First-principles data

a-SiO2 with an OH site density of 4.1 sites/nm², reaction O-H* + Ru(EtCp)2 → O-Ru(EtCp)* + EtCpH (Ru(EtCp)2 = bis(ethylcyclopentadienyl)ruthenium) at a full inhibitor layer of pivalic acid (bound by tBuCOOH + OH* → C5H9O2* + H2O; 2.8 per nm²), less one molecule per cell,, supercell area 1.45 nm², p_gas = 10 Pa; transition-state theory on HSE06-D3(BJ)//r²SCAN+rVV10 (remark: not checked against measurements; an unconfirmed saddle; one patch of a glass that a learned potential made; the slab has a lower form; with estimated vibrations); decadic logarithm of the reaction probability per incident molecule at 250 °C -20.5
hydroxylated monoclinic HfO2(-111), with 2.3 terminal OH and 2.3 bridging OH per nm², reaction [C4H9S]* + MoO2Cl2 → Cl* + [C4H9S]MoO2Cl at a full inhibitor layer of butanethiol (bound by BuSH + OH* → C4H9S* + H2O; 3.8 per nm²), 1.31 nm² cell, gas at 10 Pa; transition-state theory on HSE06-D3(BJ)//r²SCAN+rVV10 (remark: not checked against measurements; a higher saddle may lie on the way; no saddle was found; the products lie above the transition state; with estimated vibrations); decadic logarithm of the reaction probability per incident molecule at 400 °C -1.8
bare TiN(100) slab, reaction Mo(cht)(CO)3 → C10H7MoO3* + H* (by C-H scission, on the surface's metal atoms; Mo(cht)(CO)3 = tricarbonyl(cycloheptatriene)molybdenum) at a full inhibitor layer of pyridine (bound by pyridine → C5H4N* + ½ H2; 4.5 per nm²), supercell area 1.78 nm², p_gas = 10 Pa; transition-state theory on rev-vdW-DF2//r²SCAN+rVV10 (remark: not checked against measurements; a higher saddle may lie on the way; with estimated vibrations); decadic logarithm of the reaction probability per incident molecule at 250 °C -33.7